DFT results

Hf3SiO8 (space group P-43m) was studied in r²SCAN, where its bulk modulus B0 equals 253 GPa. Within r²SCAN+rVV10, Fm-3m SrTe(100) on F-43m SiC(100) is found to have a shortest nearest-neighbour distance across the interface of 2.18 Å. In(101) on LaScO3(100) (orthorhombic perovskite structure) was studied in r²SCAN+rVV10, where its interface spacing equals 2.29 Å. In the lab, NiGe on Ge shows a Schottky barrier for electrons of 0.51 eV (single crystal, (100) face, n-type, P incorporated at interface, current-voltage) and a Schottky barrier for holes of 0.49 eV (film, 298 K, sulfur-segregated interface, approximate, I-V thermionic emission). Within r²SCAN with HSE06 band edges, NiGe on Ge(001) is found to have an n-type Schottky barrier height of 0.623 eV and a p-type Schottky barrier height of 0.0299 eV.